Computed values

## tetragonal Au1 Ca2 Ge4 Ir3 [P-4m2], neutral Xe interstitial, 30-site supercell, all Δμ = 0 relative to the elemental phases
DFT (PBEsol) results
E_form: 6.82 eV

## In5Sn2Bi5 [C2/m], Ge substituting for Bi (12-fold site), 1 in 15
PET-OMAD-S (machine-learned potential) results
substitution energy E_sub: 0.52 eV

## orthorhombic C2 Tc1 U1 [Pnma], (001) surface plane, film thickness 16.4 Å
r2SCAN+D3(BJ) results
DOS near E_F (about ±0.2 eV): 1.254 states/eV per atom

## monoclinic Bi1 S6 Sb3 [P21/m], substitutional Ge on the Sb site (site 1 of 3), 1 of 12 replaced
BEEF-vdW results
remark: doubtful: it includes the strain energy of another functional's geometry
substitution energy E_sub: 0.61 eV

## hexagonal In4 Ni2 Sc3 [P-6]
DFT (r2SCAN) results
DOS near E_F (about ±0.4 eV): 0.379 states/eV per atom

## triclinic Bi2 Rh1 [P-1], (010) surface plane, film thickness 12.8 Å
hybrid DFT (HSE06) results
vacuum work function: 4.25 eV

## trigonal Ga2 Mg3 Pd1 Y3 [P31m], neutral Pd-on-Mg antisite defect, 27-atom supercell
hybrid DFT (HSE06) results
DOS near E_F (about ±0.4 eV): 0.634 states/eV per atom

## rhombohedral Bi3 S4 [R-3m], two-dimensional structure, number of layers: 1
DFT (r2SCAN) results
DOS near E_F (about ±0.2 eV): 0.311 states/eV per atom

## ScCuSe2 [P3m1], (11-20) surface, 11.7 Å film
r2SCAN+SOC results
theoretical band-gap energy: 1.25 eV

## tetragonal iron disilicide [P42/mnm]
DFT (r2SCAN) results
Voigt–Reuss–Hill shear modulus: 78.88 GPa
Young's modulus (Voigt–Reuss–Hill average): 200.9 GPa
stiffness matrix element C11: 215.9 GPa
stiffness matrix element C12: 189.5 GPa
stiffness matrix element C13: 57.57 GPa
stiffness matrix element C33: 294.1 GPa
measured: FeSi2 (Cmce): Young's modulus 205 GPa

## monoclinic Cu7 Pt3 [C2/m]
optPBE-vdW results
remark: doubtful: it includes the strain energy of another functional's geometry
enthalpy of formation: -0.12 eV atom⁻¹

## FePd6Zn5 [C2/m]
r2SCAN+rVV10 results
net spin moment: 0.30 μB per atom